DFT results

## w-ZnO containing uncompensated V_O at 2.08% of the O sites, no applied stress or strain, modeled with a Zn48O47 cell
DFT-HSE06 results
remark: not checked against measurements
electromechanical coupling kt²: 6.2 %

## wurtzite AlN with 6.25% Zn and 2.08% Mo on the cation sublattice, stress-free, Al44Zn3MoN48 SQS supercell, one configuration
DFT-PBEsol results
remark: the same calculation in r2SCAN+rVV10 missed its lab check
electromechanical coupling kt²: 7.7 %

## wurtzite AlN containing 33.3 at.% gallium relative to total cations, stress-free, Al32Ga16N48 SQS supercell, one configuration
DFT (LDA) results
remark: the same calculation in r2SCAN+rVV10 missed its lab check
electromechanical coupling kt²: 4.6 %

## wurtzite GaN, (0001) film at -3% biaxial strain
DFT-r2SCAN results
remark: not checked against measurements
electromechanical coupling kt²: 0.4 %

## wurtzite Al0.67Sc0.33N containing 8.33 at.% gallium relative to total cations, stress-free, Al28Sc16Ga4N48 SQS supercell, one configuration
DFT-PBEsol results
remark: the same calculation in r2SCAN+rVV10 missed its lab check
electromechanical coupling kt²: 22.1 %

## wurtzite GaN containing 33.3 at.% ytterbium relative to total cations, stress-free, Ga32Yb16N48 SQS supercell, one configuration
DFT-HSE06 results
remark: not checked against measurements
electromechanical coupling kt²: 11.1 %

## wurtzite Ga0.75Sc0.25N with Al on 16.7% of the cation sites, stress-free, one quasi-random Ga28Sc12Al8N48 cell
DFT-HSE06 results
remark: not checked against measurements
electromechanical coupling kt²: 8.4 %

## wurtzite GaN containing 25 at.% scandium relative to total cations, stress-free, Ga36Sc12N48 SQS supercell, one configuration
DFT-HSE06 results
remark: not checked against measurements
electromechanical coupling kt²: 6.7 %

## Zn,O-codoped wurtzite Al0.75Sc0.25N with 4.17% of the cation sites occupied by Zn and 4.17% of the anion sites by O, stress-free, Al34Sc12Zn2N46O2 SQS supercell, one configuration
DFT-r2SCAN results
remark: the same calculation in r2SCAN+rVV10 missed its lab check
electromechanical coupling kt²: 15.0 %

## wurtzite GaN with Y on 33.3% of the cation sites, (0001) film at 0% biaxial strain, one quasi-random Ga32Y16N48 cell
DFT (LDA) results
remark: not checked against measurements
electromechanical coupling kt²: 11.9 %

## wurtzite Al0.67Sc0.33N containing 12.5 at.% indium relative to total cations, stress-free, Al26Sc16In6N48 SQS supercell, one configuration
r2SCAN+rVV10 results
remark: this method missed its lab check
electromechanical coupling kt²: 18.5 %

## wurtzite AlN containing 16.7 at.% lanthanum relative to total cations, (0001) thin film under +3% biaxial strain, one quasirandom Al40La8N48 supercell
DFT (LDA) results
remark: the same calculation in r2SCAN+rVV10 missed its lab check
electromechanical coupling kt²: 10.6 %

## wurtzite AlN with 8.33% Mg and 8.33% Si on the cation sublattice, (0001) thin film under +3% biaxial strain, one quasirandom Al40Mg4Si4N48 supercell
DFT-r2SCAN results
remark: the same calculation in r2SCAN+rVV10 missed its lab check
electromechanical coupling kt²: 15.1 %

## wurtzite AlN with Sb on 16.7% of the cation sites, stress-free, one quasi-random Al40Sb8N48 cell
DFT-PBEsol results
remark: the same calculation in r2SCAN+rVV10 missed its lab check; the gap is narrow, which makes responses unsure
electromechanical coupling kt²: 1.6 %

## wurtzite GaN with 8.33% Zn and 8.33% Si on the cation sublattice, (0001) thin film under 0% biaxial strain, one quasirandom Ga40Zn4Si4N48 supercell
DFT-r2SCAN results
remark: not checked against measurements
electromechanical coupling kt²: 1.2 %

## wurtzite AlN with 16.7% Ca and 16.7% Ti on the cation sublattice, (0001) thin film under +1% biaxial strain, one quasirandom Al32Ca8Ti8N48 supercell
DFT (LDA) results
remark: the same calculation in r2SCAN+rVV10 missed its lab check
electromechanical coupling kt²: 13.7 %